First-principles data

Si, Cr at an interstitial site, charge +1, spin 5/2, about Td symmetry, nucleus: Cr with 10 Si at 2.47 to 2.76 Å, part of the defect and with the most spin
functional: DD-PBE0 on HSE06 geometries
remark: not checked against measurements
⁵³Cr quadrupole coupling constant: 0.00 MHz